LDA gives wurtzite-structure GaN containing 8.33 at.% zinc and 8.33 at.% zirconium relative to total cations ((0001) film, ε<sub>xx</sub> = ε<sub>yy</sub> = 0%, single SQS cell (Ga<sub>40</sub>Zn<sub>4</sub>Zr<sub>4</sub>N<sub>48</sub>), lowest unconstrained switching pathway found, 48 f.u. switched) (remark: not checked against measurements) an energy barrier for polarization reversal of 103.5 meV per formula unit.
r²SCAN gives layered hexagonal (held flat) GaN with P on 2.08% of the anion sites (stress-free, Ga48PN47 cell) (remark: not checked against measurements) a unit-cell dimension a of 3.311 angstrom and a c-axis length of 4.822 angstrom.
optB86b-vdW on r²SCAN geometries gives vacancy-assisted Mn migration in TiSi (titanium monosilicide) in Pnma (on the Ti site, paired with a V_Ti, axes b < c < a) (remark: not checked against measurements) a binding energy of the solute–vacancy pair (positive values mean binding) of 0.24 eV.
r²SCAN predicts that the In vacancy at the P core of the perfect 60° dislocation in InP in F-43m (Burgers vector 1/2⟨110⟩, line along ⟨110⟩, glide plane (111), core structure: glide set, with a 5/7 ring and a single period, one defect per 16.7 Å of line) (remark: this method missed its lab check in Si; the core shifts or is rebuilt, so it depends on the defects' spacing; a neighbour fills the vacancy at the core or in the bulk) has a segregation energy to the dislocation for charge state 0, sign chosen so that positive means attraction of 2.02 eV.
HSE06-D3(BJ)//r²SCAN+rVV10 gives the reaction H(g) + CH3* → CH4(g) (abstraction by a radical) at a surface Si atom on otherwise H-covered cubic SiC(001)-2×1 (3C polytype) (with an H-terminated Si neighbour, 1.52 nm² supercell) (remark: not checked against measurements) a reaction energy from separated reactants to separated products of -1.07 eV, a reaction energy ΔE, separated reactants → adsorbed products (before desorption) of -1.20 eV and an energy required to desorb the gaseous product of 0.13 eV.
HSE predicts that P21/c Hf<sub>0.5</sub>Zr<sub>0.5</sub>O<sub>2</sub> with 3.12% of the cations replaced by Sr and 6.25% by Ta (cell and ions relaxed to zero stress, single Zr<sub>15</sub>Hf<sub>14</sub>Ta<sub>2</sub>SrO<sub>64</sub> SQS cell) (remark: not checked against measurements) has a ⟨ε<sub>∞</sub>⟩ of 4.41.
HSE predicts that a C dangling bond (backed by three C, a C on a Si site of the top layer) with Sb in place of the C near the interface of SiO2 on the polar faces of 4H-SiC (model 4) (1.1 Å into the 4H-SiC from interface 1, the Si face, (0001), of 4H-SiC against SiO2) (remark: one site in one model; not checked against measurements) has a passivation reaction energy (negative if exothermic) exchanging atoms with rhombohedral Sb and graphite (Fermi level at mid-gap of 4H-SiC) of -1.97 eV.
rev-vdW-DF2 gives the reaction RhCl(CO)2* → Rh(CO)2* + Cl* on Rh(211) precovered with 5.6 Cl per nm² (1.07 nm² cell) (remark: this method missed its lab check on clean surfaces' barriers; the layer rearranges into a higher form than its reference, and a lower one may exist; no saddle, and the path may rise further) a top of the proposed energy profile, referenced to the adsorbed reactant of 0.29 eV.